formula	case	method	remark	result
methylated amorphous SiO2 (a model of SiOCH), with 2.8 Si-CH3 and 1.4 OH per nm², carrying the product of O-H* + RuCp2 → O-Ru(C5H5)* + CpH	H2 adsorbed, 1.45 nm² surface unit cell	transition-state theory on r2SCAN+rVV10	not checked against measurements; one patch of a glass that a learned potential made; the slab may have a lower form	molecular desorption activation energy from the local Arrhenius slope at 250 °C 0.40 eV; log10 of the pre-exponential factor for molecular desorption in s⁻¹ at 250 °C 15.3; log10 of the molecular desorption rate constant in s⁻¹ at 150 °C 10.5; log10 of the molecular desorption rate constant in s⁻¹ at 250 °C 11.5; log10 of the molecular desorption rate constant in s⁻¹ at 350 °C 12.1; log10 of the molecular desorption rate constant in s⁻¹ at 450 °C 12.5
OH-covered wurtzite CoO(0001) (5.7 bridging OH/nm²) as a model for the native oxide on Co	MoO2Cl2 adsorbed, 1.40 nm² surface unit cell	transition-state theory on optB88-vdW//r2SCAN+rVV10	not checked against measurements; includes a rearrangement of the surface; this method nearly closes the oxide's gap	molecular desorption activation energy from the local Arrhenius slope at 250 °C 2.73 eV; log10 of the molecular desorption rate constant in s⁻¹ at 150 °C -14.9; log10 of the molecular desorption rate constant in s⁻¹ at 250 °C -8.7; log10 of the molecular desorption rate constant in s⁻¹ at 350 °C -4.5; log10 of the molecular desorption rate constant in s⁻¹ at 450 °C -1.5
amorphous TiO2 with 4.1 OH per nm²	MoO2Cl2 adsorbed on a full inhibitor layer of (dimethylamino)trimethylsilane (bound by SiMe3(NMe2) + H* → SiC3H9* + C2H7N; 3.4 per nm²), less one molecule per cell,, 1.46 nm² cell	transition-state theory on HSE06-D3(BJ)//r2SCAN+rVV10	not checked against measurements; one patch of a glass that a learned potential made; with estimated vibrations	molecular desorption activation energy from the local Arrhenius slope at 400 °C 0.95 eV; log10 of the molecular desorption rate constant in s⁻¹ at 250 °C 9.5; log10 of the molecular desorption rate constant in s⁻¹ at 400 °C 11.5; log10 of the molecular desorption rate constant in s⁻¹ at 550 °C 12.8
bare Cu(111) surface	RuO4 adsorbed, 0.88 nm² surface unit cell	transition-state theory on r2SCAN+rVV10	-	molecular desorption activation energy from the local Arrhenius slope at 250 °C 3.55 eV; log10 of the pre-exponential factor for molecular desorption in s⁻¹ at 250 °C 16.9; log10 of the molecular desorption rate constant in s⁻¹ at 150 °C -25.5; log10 of the molecular desorption rate constant in s⁻¹ at 250 °C -17.4; log10 of the molecular desorption rate constant in s⁻¹ at 350 °C -11.9; log10 of the molecular desorption rate constant in s⁻¹ at 450 °C -8.0
bare W(110) surface	pentakis(dimethylamido)tantalum adsorbed, 1.13 nm² surface unit cell	transition-state theory on optB88-vdW//r2SCAN+rVV10	not checked against measurements; the adsorbed molecule has a nearly broken bond	molecular desorption activation energy from the local Arrhenius slope at 250 °C 1.96 eV; log10 of the molecular desorption rate constant in s⁻¹ at 150 °C -0.9; log10 of the molecular desorption rate constant in s⁻¹ at 250 °C 3.6; log10 of the molecular desorption rate constant in s⁻¹ at 350 °C 6.6; log10 of the molecular desorption rate constant in s⁻¹ at 450 °C 8.7
bare Mo(110) surface	bis(ethylbenzene)molybdenum adsorbed on a full inhibitor layer of bis(dimethylamino)dimethylsilane (bound by SiMe2(NMe2)2 → SiC6H17N2* + ½ H2; 2.0 per nm²), 1.54 nm² surface unit cell	transition-state theory on r2SCAN+rVV10	not checked against measurements; a structure isn't fully relaxed; with estimated vibrations	molecular desorption activation energy from the local Arrhenius slope at 250 °C 0.76 eV; log10 of the pre-exponential factor for molecular desorption in s⁻¹ at 250 °C 18.4; log10 of the molecular desorption rate constant in s⁻¹ at 150 °C 9.4; log10 of the molecular desorption rate constant in s⁻¹ at 250 °C 11.1; log10 of the molecular desorption rate constant in s⁻¹ at 350 °C 12.3
amorphous Al₂O₃ with 7.2 OH/nm²	H2O adsorbed on a full inhibitor layer of acetic acid (bound by AcOH + OH* → C2H3O2* + H2O; 5.4 per nm²), 1.11 nm² surface unit cell	transition-state theory on r2SCAN+rVV10	this method missed its lab check on layers' densities and losses; one patch of a glass that a learned potential made; the slab has a lower form	molecular desorption activation energy from the local Arrhenius slope at 250 °C 0.97 eV; log10 of the pre-exponential factor for molecular desorption in s⁻¹ at 250 °C 17.4; log10 of the molecular desorption rate constant in s⁻¹ at 150 °C 5.8; log10 of the molecular desorption rate constant in s⁻¹ at 250 °C 8.0; log10 of the molecular desorption rate constant in s⁻¹ at 350 °C 9.5; log10 of the molecular desorption rate constant in s⁻¹ at 450 °C 10.6
amorphous Ta₂O₅ with 4.7 OH/nm²	bis(ethylcyclopentadienyl)ruthenium adsorbed on a full inhibitor layer of trimethoxy(propyl)silane (bound by Si(nPr)(OMe)3 + H* → SiC5H13O2* + CH4O; 1.6 per nm²), less one molecule per cell,, 1.27 nm² surface unit cell	transition-state theory on HSE06-D3(BJ)//r2SCAN+rVV10	not checked against measurements; one patch of a glass that a learned potential made; the slab has a lower form; with estimated vibrations	molecular desorption activation energy from the local Arrhenius slope at 250 °C 1.17 eV; log10 of the molecular desorption rate constant in s⁻¹ at 150 °C 4.3; log10 of the molecular desorption rate constant in s⁻¹ at 250 °C 7.0; log10 of the molecular desorption rate constant in s⁻¹ at 350 °C 8.8
bare Ru(0001) surface	methoxo(methyl)bis(methylcyclopentadienyl)hafnium adsorbed on a full inhibitor layer of acetylacetone (enol) (bound by Hacac → C5H7O2* + ½ H2; 2.5 per nm²), less one molecule per cell,, 1.57 nm² surface unit cell	transition-state theory on optB88-vdW//r2SCAN+rVV10	not checked against measurements; with estimated vibrations	molecular desorption activation energy from the local Arrhenius slope at 250 °C 1.15 eV; log10 of the molecular desorption rate constant in s⁻¹ at 150 °C 5.0; log10 of the molecular desorption rate constant in s⁻¹ at 250 °C 7.7; log10 of the molecular desorption rate constant in s⁻¹ at 350 °C 9.4
amorphous HfO₂ with 6.7 OH/nm²	(cyclopentadienyl)tris(dimethylamido)hafnium adsorbed on a full inhibitor layer of butyl(dimethylamino)dimethylsilane (bound by SiMe2(nBu)(NMe2) + H* → SiC6H15* + C2H7N; 2.5 per nm²), 1.19 nm² surface unit cell	transition-state theory on r2SCAN+rVV10	not checked against measurements; one patch of a glass that a learned potential made; with estimated vibrations	molecular desorption activation energy from the local Arrhenius slope at 250 °C 0.64 eV; log10 of the pre-exponential factor for molecular desorption in s⁻¹ at 250 °C 19.1; log10 of the molecular desorption rate constant in s⁻¹ at 150 °C 11.5; log10 of the molecular desorption rate constant in s⁻¹ at 250 °C 13.0
bare Pt(111) surface	(1-ethyl-1,4-cyclohexadiene)(ethylbenzene)ruthenium adsorbed, 1.07 nm² surface unit cell	transition-state theory on optB88-vdW//r2SCAN+rVV10	not checked against measurements; crowded by its periodic images; its electronic state is in doubt; the adsorbed molecule has a nearly broken bond	molecular desorption activation energy from the local Arrhenius slope at 250 °C 3.00 eV; log10 of the molecular desorption rate constant in s⁻¹ at 150 °C -15.3; log10 of the molecular desorption rate constant in s⁻¹ at 250 °C -8.5; log10 of the molecular desorption rate constant in s⁻¹ at 350 °C -3.9; log10 of the molecular desorption rate constant in s⁻¹ at 450 °C -0.5
amorphous InGaZnO₄ with 6.9 OH/nm²	tetrakis(dimethylamido)hafnium adsorbed on a full inhibitor layer of (dimethylamino)trimethylsilane (bound by SiMe3(NMe2) + H* → SiC3H9* + C2H7N; 3.4 per nm²), less one molecule per cell,, 1.16 nm² surface unit cell	transition-state theory on optB88-vdW//r2SCAN+rVV10	not checked against measurements; one patch of a glass that a learned potential made; the slab has a lower form; with estimated vibrations	molecular desorption activation energy from the local Arrhenius slope at 250 °C 0.95 eV; log10 of the molecular desorption rate constant in s⁻¹ at 150 °C 7.7; log10 of the molecular desorption rate constant in s⁻¹ at 250 °C 9.9; log10 of the molecular desorption rate constant in s⁻¹ at 350 °C 11.4
a-Si₃N₄ with 4.3 NH₂/nm² and 4.3 NH/nm²	Mo(CO)6 adsorbed on a full inhibitor layer of trichloro(propyl)silane (bound by Si(nPr)Cl3 + H* → SiC3H7Cl2* + HCl; 2.6 per nm²), 1.16 nm² surface unit cell	transition-state theory on r2SCAN+rVV10	not checked against measurements; one patch of a glass that a learned potential made; the slab has a lower form; with estimated vibrations	molecular desorption activation energy from the local Arrhenius slope at 250 °C 0.49 eV; log10 of the pre-exponential factor for molecular desorption in s⁻¹ at 250 °C 16.4; log10 of the molecular desorption rate constant in s⁻¹ at 150 °C 10.6; log10 of the molecular desorption rate constant in s⁻¹ at 250 °C 11.7; log10 of the molecular desorption rate constant in s⁻¹ at 350 °C 12.4
bare TiN(100)	TiCl4 adsorbed on a full inhibitor layer of acetylacetone (enol) (bound by Hacac → C5H7O2* + ½ H2; 3.4 per nm²), less one molecule per cell,, 1.78 nm² cell	transition-state theory on rev-vdW-DF2//r2SCAN+rVV10	not checked against measurements; it binds more strongly between the inhibitors; the adsorbed precursor is ionized, so this holds only at about one per cell; with estimated vibrations	molecular desorption activation energy from the local Arrhenius slope at 250 °C 0.66 eV; log10 of the molecular desorption rate constant in s⁻¹ at 150 °C 8.4; log10 of the molecular desorption rate constant in s⁻¹ at 250 °C 9.9; log10 of the molecular desorption rate constant in s⁻¹ at 350 °C 10.9
bare Si0.5Ge0.5(100), with buckled dimers (p(2×2))	SiH2Cl2 adsorbed, 1.22 nm² cell	transition-state theory on r2SCAN+rVV10	not checked against measurements; a lower, reacted state exists; one random arrangement of the alloy	molecular desorption activation energy from the local Arrhenius slope at 250 °C 0.35 eV; log10 of the pre-exponential factor for molecular desorption in s⁻¹ at 250 °C 15.7; log10 of the molecular desorption rate constant in s⁻¹ at 150 °C 11.6; log10 of the molecular desorption rate constant in s⁻¹ at 250 °C 12.4; log10 of the molecular desorption rate constant in s⁻¹ at 350 °C 12.9
disordered RuO2 layer on Ru(0001), with 3.8 OH per nm² (a model of ruthenium's native oxide)	acetic acid adsorbed, 1.57 nm² cell	transition-state theory on rev-vdW-DF2//r2SCAN+rVV10	not checked against measurements; its electronic state is in doubt; one patch of a glass that a learned potential made	molecular desorption activation energy from the local Arrhenius slope at 250 °C 1.14 eV; log10 of the molecular desorption rate constant in s⁻¹ at 150 °C 4.1; log10 of the molecular desorption rate constant in s⁻¹ at 250 °C 6.7; log10 of the molecular desorption rate constant in s⁻¹ at 350 °C 8.5; log10 of the molecular desorption rate constant in s⁻¹ at 450 °C 9.7